Calculated properties

## orthorhombic In5GaP5As (space group Pmm2), neutral phosphorus self-interstitial (P(i)), 24-atom supercell
HSE06 results
theoretical widest gap near the Fermi level: 0.948 eV
theoretical gap between filled and empty levels: 0.000 eV

## monoclinic Zr3Pt2Se10 (space group C2/m)
r2SCAN+D3(BJ) results
electron effective mass: 0.53 m_e

## monoclinic Ga4BNP4 (space group Cm), (010) slab, 7.2 Å thin film
OFR2 results
remark: doubtful: it includes the strain energy of another functional's geometry
surface energy: 0.74 J/m2

## tetragonal Y2VPO8 (space group I-4m2), sulfur substituting for oxygen (S(O)) (next to 1 P), substituted fraction x = 1/24
HSE06 results
theoretical widest gap near the Fermi level: 3.785 eV
theoretical gap between filled and empty levels: 3.785 eV

## tetragonal Ti2Ta2NbRu5 (space group P4/mmm), (110) slab, 8.6 Å thin film
PBEsol results
density of states within about 0.2 eV of the Fermi level: 0.710 states/eV per atom

## TaPt2S2Se4 (space group Cm)
optB88-vdW results
density of states within about 0.4 eV of the Fermi level: 0.383 states/eV per atom

## orthorhombic Bi2S2Se (space group Immm), (010) slab, 5.5 Å thin film
r2SCAN results
surface energy: 0.14 J/m2

## tetragonal Cu5Zn4In (space group P4/mmm)
r2SCAN+D3(BJ) results
density of states within about 0.4 eV of the Fermi level: 0.207 states/eV per atom

## tetragonal Mn4CuAl5 (space group P4/mmm), neutral missing copper atom (v(Cu)), 40-atom supercell
N12 results
density of states within about 0.4 eV of the Fermi level: 0.580 states/eV per atom
spin polarisation near the Fermi level: -29.48 %
net spin moment of the cell: 36.16 μB
largest spin moment on one atom: 2.309 μB

## trigonal Hf6IrSb2 (space group P31m), neutral missing hafnium atom (v(Hf)) (14-fold site), 27-atom supercell
HSE06 results
density of states within about 0.4 eV of the Fermi level: 0.498 states/eV per atom

## orthorhombic YSc6N7 (space group Immm), carbon substituting for nitrogen (C(N)) (site 2 of 4), with 7.14% carbon
HSE06 results
theoretical gap between filled and empty levels: 0.000 eV

## tetragonal PtPd4Cu4 (space group I4/mmm)
EAM (force field) results
volume: 13.4 Å³/atom

## monoclinic MnGa2O4 (space group C2/m)
PBEsol results
remark: not the ground state
elastic Debye temperature: 442.5 K

## monoclinic NaZr2VF11 (space group C2/m)
HSE06 results
lattice constant a: 9.191 Å
lattice constant b: 6.796 Å
lattice constant c: 7.811 Å

## monoclinic Cu11Sb3 (space group Pm), neutral missing antimony atom (v(Sb)) (site 2 of 3), 28-atom host supercell, Cu-rich regime
r2SCAN results
formation energy: 1.78 eV

## trigonal BaSr2MgSi2O8 (space group P-3m1)
HSE06 results
theoretical widest gap near the Fermi level: 6.663 eV
theoretical gap between filled and empty levels: 6.663 eV

## tetragonal Ru2Ni3PtAl6 (space group P4/mmm), silver substituting for ruthenium (Ag(Ru)), substituted fraction x = 1/8
HSE06 results
density of states within about 0.4 eV of the Fermi level: 0.248 states/eV per atom

## In3Se (space group R-3m), (10-10) surface, 4.5 Å film
LDA results
work function: 4.39 eV

## LaIrGeN, (100) film, about 10 Å thick (on the ordered crystal's own axes), with Pd for the outermost Ir
PBEsol results
work function: 3.02 eV

## tetragonal ordered InAs0.5Sb0.5 (space group P4/nmm)
PBEsol results
remark: doubtful
density of states within about 0.2 eV of the Fermi level: 0.358 states/eV per atom

## In3Ga2N5 (space group I-4m2), Ge substituting for Ga, 1 in 10
PBEsol results
substitution energy: 0.76 eV

## monoclinic BaCu4P2 (space group C2/m)
LDA results
formation energy: -0.43 eV/atom

## triclinic CsPbSe3 (space group P-1)
HSEsol results
electron effective mass: 0.47 m_e

## monoclinic Y3Cu2Zn4 (space group C2/m), (001) slab, 7.6 Å thin film
r2SCAN+SOC results
remark: doubtful: it includes the strain energy of another functional's geometry
surface energy: 1.18 J/m2